Computed values

Within r2SCAN on r2SCAN+rVV10 geometries, a Br atom (bonded to H, and to 2 W of the surface) of intact adsorbed HBr on bare W(110) surface (adsorbate coverage of 0.88 per nm²) (remark: at best metastable, as a reacted form is lower) is found to have a ground-state partial charge on Br from Bader analysis of -0.19 e, a Br Bader charge (core-hole state, incl. hole charge) of 0.10 e and a Bader electron gain ΔN of the adsorbate in response to core ionization (overestimates the transferred charge) of 0.76.
An N atom (bonded to 2 C and Hf; accepting an H bond from O; one of 4 alike) of intact adsorbed Hf(NEt2)4 on am-Al₂O₃ with a surface OH concentration of 7.2 per nm² (adsorbate coverage of 0.45 per nm²) was studied in r2SCAN+rVV10 (remark: one small patch, and a learned potential made the glass; the surface is metastable, as it has a lower form; at best metastable, as a reacted form is lower), where its nitrogen–carbon bond length equals 1.45 Å, its nitrogen–hafnium bond length equals 2.15 Å, its H-bond distance as acceptor, measured to the H on the donor O equals 1.89 Å and its z − z(top heavy atom of the adsorbate-free surface) equals 1.3 Å.
The reaction Mg-O + NH3 → Mg-NH2 + H-O of one molecule with one Mg-O bond in MgSiO₃ (amorphous) (lowest of all such bonds tested) was studied in r2SCAN on r2SCAN+rVV10 geometries (remark: the same calculation in r2SCAN+rVV10 missed its lab check on reaction energies; a learned potential made the glass; the search is unsure in glasses with a metal; the attacked bond doesn't fully break), where its overall reaction energy from the free gas molecule and guest-free glass to the product (negative if downhill) equals -0.27 eV.
A surface Zn atom (bonded to 3 O, and to F of the adsorbate; 0.2 Å above the adsorbate-free surface's top heavy atom; one of 2 alike) beside reacted ClF3 (split into ClF2 (on O and Zn) and F (on Zn)) on clean (10-10) surface of wurtzite ZnO (adsorbate coverage of 0.75 per nm²) was studied in r2SCAN ΔSCF on r2SCAN+rVV10 geometries (remark: its lab check passed, but had no case like this; its calibration, in a metal, may not carry over; other products may be lower), where its binding energy E_b of the zinc 2p3/2 level with respect to the vacuum level of the surface without adsorbates (calibrated to one measured line) equals 1026.94 eV.
Within RPBE, Mo replacing W neighboring a H interstitial defect in 2H-tungsten disulfide (P6₃/mmc) (2H phase, experimental lattice parameters, -1 charge state, Cs symmetry) is found to have a hydrogen–sulfur bond distance in the defect center of 1.476 Å.
Within r2SCAN on HSE06 geometries, Al on Si's site next to S on O's site in alpha-quartz SiO2 (P3221) (charge +2, spin 1/2, about C1 symmetry, nucleus: S with 1 O at 1.58 Å and 1 Si at 2.35 Å, part of the defect and with the most spin) (remark: the sign means little, as η is near 1) is found to have a C_Q(³³S) of -36.7 MHz.
Within hybrid DFT (HSE06), Au on Si's site next to interstitial Mn in diamond cubic Si (Fd-3m) (in its lowest form at each charge) is found to have a minimum eigenvalue of the elastic dipole tensor P(q = -1), electron chemical potential at the VBM (positive for a defect that expands the host) of 7.3 eV, a middle of the three eigenvalues of the elastic dipole P, charge state q = -1, Fermi level pinned at the VBM, P > 0 for expansion of 7.3 eV and a maximum principal elastic dipole, charge -1, E_F − E_VBM = 0 (positive for expansion) of 9.1 eV.
Within r2SCAN-D4/SMD//B3LYP-D4 with no outer waters, the aqueous conversion of [WF(OH)3(H2O)2] (distorted octahedral, triplet) to [WF(OH)3(H2O)] (trigonal bipyramidal, triplet) (water in the balanced reaction taken as liquid) (remark: not checked against measurements) is found to have a standard Gibbs energy difference (products − reactants) at 25 °C of 0.9 kJ/mol.
A Cl atom (bonded to Mo, and to Zr of the surface; Cl-Mo 2.59 Å, Cl-surface Zr 2.68 Å) of intact adsorbed MoOCl4 on bare monoclinic ZrO2(-111) (coverage 0.75 per nm²) was studied in r2SCAN on r2SCAN+rVV10 geometries (remark: partly dissociated, with a bond stretched by over 18%), where its ground-state partial charge on Cl from Bader analysis equals -0.64 e, its Cl Bader charge (core-hole state, incl. hole charge) equals 0.02 e and its Bader electron gain ΔN of the adsorbate in response to core ionization (overestimates the transferred charge) equals 0.19.
HfH₂I₂ + BH₃ → HfH₃I + BH₂I (gas-phase ligand exchange) was studied in r2SCAN-D4//ωB97X-D3(BJ) (remark: not checked against measurements), where its reaction enthalpy ΔH_r (298 K) equals 127.9 kJ/mol.
Within DFT (r2SCAN), wurtzite Zn0.67Mg0.33O with S on 4.17% of the anion sites (stress-free, one quasi-random Zn32Mg16O46S2 cell, uniform polarization reversal through the layered hexagonal structure) (remark: the same calculation in r2SCAN+rVV10 missed its lab check; real films switch at far lower fields) is found to have an intrinsic coercive field from the maximum slope of the switching path, forward of 13.6 MV/cm and an intrinsic coercive field from the maximum slope of the switching path, backward of 12.5 MV/cm.
A C atom (bonded to H and 2 C, and to Rh of the surface; one of 4 alike) of intact adsorbed HfCp(NMe2)3 on bare Rh(111) (coverage 1.01 per nm²) was studied in r2SCAN ΔSCF on r2SCAN+rVV10 geometries (remark: not checked against measurements; partly dissociated, with a bond stretched by over 18%), where its core-level C 1s binding-energy shift (relative to C bonded to H, 2 C and Hf in gaseous HfCp(NMe2)3, after adding the adsorbate-free surface's work function) equals -0.76 eV, its initial-state part of the C 1s shift (relative to C bonded to H, 2 C and Hf in gaseous HfCp(NMe2)3, after adding the adsorbate-free surface's work function) equals 1.90 eV and its final-state (screening) part of the C 1s shift (relative to C bonded to H, 2 C and Hf in gaseous HfCp(NMe2)3, after adding the adsorbate-free surface's work function) equals -2.66 eV.
a W monomer on Zn(0001) was studied in transition-state theory on PBEsol with r2SCAN+rVV10's prefactor (remark: the same calculation in r2SCAN+rVV10 missed its lab check on barriers), where its rate constant k_hop(25 °C) per path, easiest direction equals 2.1e-06 s⁻¹, its rate constant k_hop(100 °C) per path, easiest direction equals 0.010 s⁻¹, its rate constant k_hop(250 °C) per path, easiest direction equals 170 s⁻¹ and its rate constant k_hop(400 °C) per path, easiest direction equals 37000 s⁻¹.
Within r2SCAN+rVV10, an isolated slab with 6 metal-atom layers built from bulk ferroelectric Pca21 Hf₀.₅Zr₀.₅O₂ in the (100) orientation (polarization along c, Hf and Zr in alternating planes, 1×2 cell, clean surfaces, 1 Zn substituting for Hf and 1 O vacancy per 51 Å² cell, dopants in the central layers) (remark: not checked against measurements; the doped film is only metastable) is found to have an average change in bond vectors upon doping, cation layer 1 counted from the side whose vacuum level is higher before doping of 0.03 Å, an average change in bond vectors upon doping, cation layer 2 counted from the side whose vacuum level is higher before doping of 0.06 Å, an average change in bond vectors upon doping, cation layer 3 counted from the side whose vacuum level is higher before doping of 0.14 Å, an average change in bond vectors upon doping, cation layer 4 counted from the side whose vacuum level is higher before doping of 0.56 Å, an average change in bond vectors upon doping, cation layer 5 counted from the side whose vacuum level is higher before doping of 0.52 Å and an average change in bond vectors upon doping, cation layer 6 counted from the side whose vacuum level is higher before doping of 0.40 Å.
Within r2SCAN-D4/SMD//B3LYP-D4, neutral aqueous hydrolysis of Si(OSiH₃)F₂–OSiH₃ (a cluster mimicking SiO₂) at the Si–O bond (6 additional explicit water molecules, pure water, associative mechanism) (remark: this method missed its lab check) is found to have a Gibbs free energy of activation ΔG‡ at 25 °C for the greatest climb from the reactants or any previously reached minimum of 39.1 kJ/mol and a common logarithm of the transition-state theory (TST) rate per bond per second in pure water at 25 °C of 5.9.
transition state 1 of the SiF₃-NHSiH₃ + OH⁻ reaction in water (Si-N cleavage, silicon nitride cluster model) (no further explicit waters, etchant at 1 mol/L, associative path; at this point: Si-O forms and H transfer) was studied in B3LYP-D4/C-PCM, where its silicon–nitrogen separation along the bond to the leaving group equals 1.659 Å, its imaginary frequency magnitude equals 130 cm^-1, its interatomic distance r(Si-O) for the developing bond equals 2.827 Å and its ∠(forming bond, bond to LG) equals 66 °.
Within DFT (LDA), P21/c ZrO₂ with 3.12% of the cations replaced by Ga and 3.12% by V (fully relaxed Zr₃₀GaVO₆₄ supercell, one special quasi-random structure) is found to have an average clamped static dielectric constant of 21.0, a minimum principal value of the static relative permittivity tensor at fixed strain of 16.8, a second-largest principal static permittivity at constant strain of 22.1 and a maximum principal static dielectric constant, strain-clamped of 24.2.
The reaction Si-N + HBr → Si-Br + H-N of one molecule with one Si-N bond in amorphous Si4O5N2 (at one 1.75 Å bond picked for a low transition state, with the attacked Si bonded to 2 O and 2 N, and the leaving N to 3 Si at angles of 115° and 129° to the bond) was studied in PBE0-D3(BJ) on r2SCAN+rVV10 geometries (remark: the same calculation in r2SCAN+rVV10 missed its lab check on reaction energies; a learned potential made the glass; the attacked bond doesn't fully break), where its overall reaction energy from the free gas molecule and guest-free glass to the product (negative if downhill) equals -0.30 eV.
Within r2SCAN-D4/SMD//B3LYP-D4, the Si(CH₂CH₂CF₃)(OH)₂-OSiH₃ + HF + H₃O⁺ Si-O bond-cleavage step in water, on a cluster model of a low-κ film or silane monolayer (reactants plus 3 explicit H2O, preformed etchant complex conc. 1 M, associative mechanism) (remark: this method missed its lab check) is found to have a ΔG(TS4) vs. separated reactants (Si–O cleavage, 25 °C) of 49.9 kJ/mol and a Gibbs free energy of the product complex relative to the separated reactants at 25 °C of 17.8 kJ/mol.
Within hybrid DFT (HSE06), P21/c HfO₂ with 3.12% of the cations replaced by Mg and 6.25% by Nb (fully relaxed Hf₂₉Nb₂MgO₆₄ supercell, one special quasi-random structure) (remark: not checked against measurements) is found to have a shortest axis of the pseudocubic unit cell of 5.112 Å, an intermediate pseudocubic lattice constant of 5.160 Å and a largest pseudocubic lattice parameter of 5.295 Å.
Within binary-encounter-Bethe (BEB) theory on G0W0 levels//ωB97X-D3(BJ), gaseous SbCl2(NEtMe) (name: dichloro(ethylmethylamido)antimony) (remark: not checked against measurements) is found to have an electron energy at the ionization cross section maximum of 68 eV.
Within HISS + transition-state theory with a kT/h prefactor, a Si•(Si₂Ge) dangling bond near the HfO₂/SiO₂/Si₀.₇₅Ge₀.₂₅(001) interface with the Si₀.₇₅Ge₀.₂₅ held to the Si in-plane lattice (0.4 Å into the Si0.75Ge0.25 from interface 1, the upper (001) face of Si0.75Ge0.25 against SiO2, total charge -1, reaction: Si-H → H in one of that atom's back bonds) (remark: one path at one site in one model; the bonds that change differ from those named; the same calculation in HSE06 missed its lab check) is found to have a log10 of the ZPE-corrected reverse rate constant in s⁻¹ at 125 °C of 8.7 and a log10 of the ZPE-corrected reverse rate constant in s⁻¹ at 400 °C of 10.6.
The band of the antisymmetric C-H stretch of CH2 bonded to C and Ir (one mode per cell) at the reacting site after the step ZnEt2 → ZnEt* + Et* on pristine Ir(111) (supercell cross-section 1.0 nm²) was studied in DFT (PBEsol) (remark: not checked against measurements; the product may have lower forms), where its out-of-plane IR intensity per cell equals 0.0 km/mol.
gaseous CaO (name: calcium monoxide) was studied in binary-encounter-Bethe (BEB) theory on Hartree-Fock orbitals with an ωB97M-V threshold (remark: not checked against measurements), where its total electron-impact ionization cross section at 8 eV equals 0.598 Å².